Task: estimate the ωB97M-V//ωB97X-D3(BJ) result for gaseous CoO(OH)2 (name: dihydroxooxocobalt) (remark: not checked against measurements; the double hybrid and the other functionals disagree).
Answer: vertical ionization energy 10.70 eV

Task: estimate the transition-state theory on r²SCAN+rVV10 result for the etch step (*O)3Si(SH) + HF(g) + H2O(g) → (*O)3SiF + H2O(g) + H2S(g) (HF replacing SH, with H2O as the proton's relay) on α-cristobalite SiO2(101) with 4.9 single silanols per nm² (1.63 nm² cell) (remark: this method missed its lab check on barriers).
Answer: log10 of the rate constant of crossing the barrier in s⁻¹ (from the adsorbed state, 25 °C) -6.1, log10 of the rate constant of crossing the barrier in s⁻¹ (from the adsorbed state, 250 °C) 1.3 and log10 of the rate constant of crossing the barrier in s⁻¹ (from the adsorbed state, 600 °C) 5.2

Q: What does transition-state theory on r²SCAN+rVV10 give for the reaction Mo(CO)6 → Mo(CO)5* + CO on Si(100)-(2×1), with one H on each dimer atom (1.18 nm² cell, gas at 10 Pa) (remark: this method missed its lab check on sticking probabilities)?
A: The Arrhenius activation energy of the reaction from the adsorbed state (250 °C) is 1.42 eV, the log10 of the prefactor of the reaction from the adsorbed state in s⁻¹ (250 °C) is 13.6, the log10 of the rate constant of the reaction from the adsorbed state in s⁻¹ (250 °C) is -0.1, the log10 of the reverse rate constant in s⁻¹ (250 °C) is 5.1 and the log10 of the reaction probability per collision (250 °C) is -13.9.

Q: What does ωB97X-D3(BJ) give for gaseous NbBr2⁻ (quintet, anion of: niobium dibromide) (remark: a ground state's spin is unsure)?
A: The zero-point energy is 0.027 eV.

Task: estimate the r²SCAN+rVV10 result for Mg-doped, O-deficient tetragonal HfO2 (P42/nmc) with Mg on 3.12% of cation sites and compensating vacancies on 1.56% of O sites (epitaxially strained to the (001) plane of the polar phase at -2% biaxial strain, in its own lowest-energy orientation, single Hf31MgO63 SQS) (remark: this method missed its lab check).
Answer: energy relative to the polar Pca21 film 53.3 meV per formula unit

Task: estimate the scalar-relativistic r²SCAN result for the Ca–V pair (neutral atoms, isolated) (ΔE = E_pair − ΣE_atom, lowest electronic state identified) (remark: not checked against measurements).
Answer: interaction energy (0.5 Å apart) 917.7 eV, interaction energy (0.6 Å apart) 536.6 eV and interaction energy (0.7 Å apart) 306.3 eV

Task: estimate the HSE06 result for a substitutional Se impurity at the O site (Se_O) in ZnGaInO4 (space group P2/m) (Ga and Zn ordered in rows, charge +1, spin 1/2, on the O site with 2 Ga and 2 Zn at a mean 2.03 Å, about Cs symmetry, nucleus: In with 6 O at 2.13 to 2.25 Å, 4.65 Å from the atom with the most spin, mean of 2 alike) (remark: this charge is never the stable one; the isotropic part lacks core polarization).
Answer: isotropic ¹¹⁵In hyperfine coupling a -18.0 MHz and axial ¹¹⁵In hyperfine coupling b (A∥ = a + 2b) 0.73 MHz

Q: What does rev-vdW-DF2 give for surface-bound CN on the mixed Al/Rh-terminated (110) plane of RhAl (supercell area of 1.01 nm²) (remark: not checked against measurements)?
A: The mean formation energy per adsorbate (1.0 per nm², against CH4(g), NH3(g) and H2(g)) is 2.22 eV, the mean formation energy per adsorbate (3.0 per nm², against CH4(g), NH3(g) and H2(g)) is 2.19 eV, the mean formation energy per adsorbate (4.0 per nm², against CH4(g), NH3(g) and H2(g)) is 2.20 eV, the mean formation energy per adsorbate (5.9 per nm², against CH4(g), NH3(g) and H2(g)) is 2.35 eV, the mean formation energy per adsorbate (7.9 per nm², against CH4(g), NH3(g) and H2(g)) is 2.55 eV and the mean formation energy per adsorbate (15.8 per nm², against CH4(g), NH3(g) and H2(g)) is 4.09 eV.

Task: estimate the HSE06 on r²SCAN geometries result for an O atom (bonded to 1 In and 2 Ga at 1.86 to 2.15 Å) in amorphous phase of In-Ga-Zn-O with 4:2:3 cation stoichiometry (pristine structure from quench run 2) (remark: such values missed their lab check; a learned potential made the glass).
Answer: quadrupole coupling C_Q of ¹⁷O 5.61 MHz

Q: What does LAK + Boltzmann transport with a constant relaxation time give for Y2Al3Si2 (space group C2/m) (r2SCAN structure, axes b < c < a) (remark: the same calculation in r2SCAN missed its lab check on Hall coefficients for a constant mean free path)?
A: The ordinary weak-field Hall coefficient at 295 K (negative if electron-like) (averaged over directions) is 4.99 ×10⁻¹⁰ m³/C.

Q: What does PBE0-D3(BJ) give for gaseous W(NtBu)2F2?
A: The W-N distance (centre to ligand) is 1.735 Å, the W-F distance (centre to ligand) is 1.872 Å, the intrinsic atomic orbital charge on the central W is 1.76 e and the Bader charge on the central W is 2.74 e.

Q: What does r²SCAN on r²SCAN+rVV10 geometries give for the reaction Si-Si + HF → Si-F + H-Si of one molecule with one Si-Si bond in hydrogenated amorphous silicon carbide (SiC:H) with 42% H (modelled as Si40C44H60) (at one 2.49 Å bond picked for a low product, with the attacked Si bonded to 1 H, 2 C and 1 Si, and the leaving Si to 3 C and 1 Si at angles of 98°, 107° and 135° to the bond) (remark: not checked against measurements; the glass is a bond-switching model)?
A: The energy of the molecule beside the bond before it reacts (relative to the free gas and the empty glass) is -0.21 eV.

Task: estimate the optB88-vdW//rev-vdW-DF2 result for eta2-AlCu.
Answer: formation energy -0.23 eV per atom
In the lab, it shows a formation enthalpy of -9.8 kcal/mol (298 K).

Q: What does ωB97M-V/SMD//B3LYP-D4 with no outer waters give for the complexation reaction [Fe(H2O)6]³⁺ + C4H5NO4²⁻ = [Fe(C4H5NO4)(H2O)3]⁺ + 3 H2O in water (ligand, in any protonation state: iminodiacetate) (remark: this method missed its lab check; the method's mean absolute error on like measurements is 8.1 log units)?
A: The log10 of the binding constant at 25 °C is 35.1 and the standard Gibbs energy of reaction at 25 °C is -200.5 kJ/mol.

Task: estimate the harmonic transition-state theory on rev-vdW-DF2 result for SiH3SiHSiH3(ads) → SiH3SiH(ads) + SiH3(ads) on RhSi(011) with Si termination, MnP structure type, axes b < a < c (remark: this method missed its lab check on barriers; an adsorbate has partly split).
Answer: log10 of the forward rate constant in s⁻¹ (200 °C) 8.3, log10 of the forward rate constant in s⁻¹ (300 °C) 9.2 and log10 of the forward rate constant in s⁻¹ (400 °C) 9.9

Q: What does HSE06 + transition-state theory with a kT/h prefactor give for V_O near the a-Al2O3/a-InGa3Zn2O8 interface (4.9 Å into the amorphous InGa3Zn2O8 from interface 1, total charge +1, reaction: H in the O vacancy → the vacancy + H on a nearby anion) (remark: one path at one site in one model; not checked against measurements)?
A: The log10 of the zero-point-corrected forward rate per second (at 125 °C) is 4.4, the log10 of the zero-point-corrected forward rate per second (at 400 °C) is 8.1, the log10 of the zero-point-corrected reverse rate per second (at 125 °C) is 7.0 and the log10 of the zero-point-corrected reverse rate per second (at 400 °C) is 9.6.

Q: What does harmonic transition-state theory on rev-vdW-DF2 give for the reaction star-C4* → CCC* + C* on Si-terminated IrSi(011) (axes b < a < c) (star-C4: three bare carbon atoms around a fourth) (remark: this method missed its lab check on barriers)?
A: The log10 of the forward rate constant in s⁻¹ (200 °C) is -0.2, the log10 of the forward rate constant in s⁻¹ (300 °C) is 2.3, the log10 of the forward rate constant in s⁻¹ (400 °C) is 4.0 and the log10 of the backward rate constant in s⁻¹ (300 °C, per site at unit coverages) is 5.3.

Task: estimate the LDA on r²SCAN+rVV10 geometries result for a shorted capacitor of tetragonal (P4mm) BaTiO3 (001) between TiN(001) electrodes (16 cation planes thick, ending in TiO2 below and BaO above, rock-salt TiN strained to fit the film, abrupt single-domain model, polarized away from the top interface) (remark: not checked against measurements; the electrode is strained by up to 6.1%; carriers spilled into the film in r2SCAN+rVV10, so barriers and fields reflect a pinned band edge, not the interface; rough, as the potential in the film isn't linear).
Answer: out-of-plane electric field in the film (negative if it opposes the polarization) 1.4 MV/cm

Task: estimate the r²SCAN-D4//ωB97X-D3(BJ) result for the gas-phase dissociative electron attachment e⁻ + SnMe(OH)3 → Sn(OH)3⁻ + CH3 (remark: not checked against measurements).
Answer: thermochemical threshold energy at 0 K -0.24 eV

Task: estimate the harmonic transition-state theory on optB88-vdW//rev-vdW-DF2 result for the dissociation of adsorbed Rh(CH2CHCH2)3 into adsorbed Rh(CH2CHCH2)2(CH2CHCH) and H on Rh(111) (remark: the same calculation in rev-vdW-DF2 missed its lab check on barriers; it probably has a faster way to split).
Answer: log10 of the forward rate constant in s⁻¹ (200 °C) 7.1, log10 of the forward rate constant in s⁻¹ (300 °C) 8.1, log10 of the forward rate constant in s⁻¹ (400 °C) 8.9, log10 of the backward rate constant in s⁻¹ (300 °C, per site at unit coverages) -11.8 and log10 of the reaction probability per collision from the gas (300 °C) 0.0

Task: estimate the PBEsol ΔSCF on r²SCAN+rVV10 geometries result for a C atom (bonded to 3 H and N; one of 6 alike) of intact adsorbed HfCp(NMe2)3 on pristine molybdenum (110) substrate (surface coverage 0.89 nm⁻²) (remark: its lab check passed, but had no case like this).
Answer: core-level C 1s binding energy (from the Fermi level, calibrated to one measured line) 285.55 eV

Task: estimate the HISS result for the H-decorated Al_In defect in the near-interface region of a-Al2O3 on bixbyite In2O3(001) (located in bixbyite-type In2O3 at a distance of 1.1 Å from interface 1) (remark: one site in one model; shallow levels aren't counted).
Answer: stable charge across the gap of bixbyite In2O3 1 e

Q: What does r²SCAN with HSE06 band edges give for Ir on a lattice site (Ir_C) in C (space group Fd-3m) (dopant-favourable growth limit, (Δμ_Ir, Δμ_C) = (0, 0.12) eV with respect to the elements) (remark: not converged with the cell's size; not checked against measurements)?
A: The formation energy with Fermi level at valence band top (charge +1) is 8.38 eV, the formation energy with Fermi level at valence band top (charge 0) is 11.66 eV, the formation energy with Fermi level at valence band top (charge -1) is 16.05 eV, the formation energy with Fermi level at valence band top (charge -2) is 22.06 eV and the formation energy with Fermi level in mid gap is 11.02 eV.

Q: What does r²SCAN on r²SCAN+rVV10 geometries give for the reaction Si-O + NH3 → Si-NH2 + H-O of one molecule with one Si-O bond in amorphous Al2SiO5 (lowest found in a search over such bonds) (remark: the same calculation in r2SCAN+rVV10 missed its lab check on reaction energies; a learned potential made the glass; the search is unsure in glasses with a metal)?
A: The reaction energy (from the free gas and the empty glass, negative if favourable) is -0.25 eV.